First-principles data

NiPtGeSi (010) surface (space group Pmc21, orthorhombic), 5.9 Å film by PBE → E_vac − E_F 4.50 eV